Computed values

At the DFT-r2SCAN level, a Ga atom (bonded to 5 O; 3.61 Å from the defect) at an O vacancy holding two H (charge 0; as two H on metals; the missing O was bonded to 1 In and 2 Ga; nearest metals Ga at 1.8 Å, In at 2.1 Å, Ga at 2.9 Å, Ga at 3.0 Å and Ga at 3.3 Å) in amorphous In-Ga oxide (In:Ga = 1:1) (remark: such values missed their lab check; a learned potential made the glass; includes a lasting rearrangement of the glass) shows a ⁷¹Ga quadrupole coupling constant (C_Q) of -9.9 MHz and a quadrupolar asymmetry parameter η_Q of 0.35.
At the r²SCAN+rVV10//rev-vdW-DF2 level, NH adsorbed on Ni(111) (A = 0.85 nm²) (remark: not checked against measurements; the surface itself rearranges) shows a mean reaction energy per adsorbate for forming the adlayer from NH₃(g) and H₂(g), at 11.8 nm⁻² of 0.31 eV, a mean reaction energy per adsorbate for forming the adlayer from NH₃(g) and H₂(g), at 13.0 nm⁻² of 0.45 eV and a mean reaction energy per adsorbate for forming the adlayer from NH₃(g) and H₂(g), at 14.2 nm⁻² of 0.61 eV.